r2SCAN + Boltzmann transport with a constant relaxation time gives LaPt2Ge2 in P21/c (r2SCAN structure, axes b < c < a) (remark: this method missed its lab check on Hall coefficients for a constant mean free path; so anisotropic that a polycrystal's value can lie far from the mean) a direction-averaged ordinary low-field Hall coefficient R_H at 295 K (negative for electrons) of 0.548 ×10⁻¹⁰ m³/C.